Calculated properties

When VWPd4 in P4/mmm is calculated with PET-OMat-S (machine-learned potential), the cell volume per atom is 15 Å³/atom.
We ran HSE12 on a neutral Au-on-Cu antisite in Au4Cu in I4/mmm (25-atom cell) (remark: doubtful) and found that its N(E) within ~0.4 eV of EF is 0.199 states/eV per atom.
We ran DFT (PBEsol) on Ba3MnSb2O6 in P-3, trigonal and found that its N(E) within ~0.4 eV of EF is 0.199 states/eV per atom, its spin polarization near the Fermi level is 18.69 % and its largest on-site spin moment is 3.848 μ_B.
When the Gd3CuO6 (110) surface in P-1, triclinic (thickness t = 11.8 Å) is calculated with HSE06 hybrid DFT, the VBM depth below vacuum is 6.5 eV.
We ran SCAN+rVV10 on the ZrIn2Al (100) surface in I4/mmm, tetragonal (thickness t = 8.2 Å) (remark: doubtful) and found that its N(E) within ~0.2 eV of EF is 0.690 states/eV per atom.
We ran HSE06 hybrid DFT on a film with its surfaces parallel to the (100) planes of MnGe4Se5 (thickness of about 9 Å, with substitution of the outermost Ge by Sn) and found that its EA is 3.0 eV.
When a neutral missing Mo atom (VMo) (site 2 of 2) in MoNCl3 in P-1, triclinic (40-site supercell) is calculated with r²SCAN+rVV10, the maximum change in position of a host atom is 1.566 angstrom.
When the (0001) surface of Nb3W in R-3m (3.7 Å film) is calculated with HSE06 hybrid DFT, the N(E) within ~0.2 eV of EF is 0.738 states/eV per atom.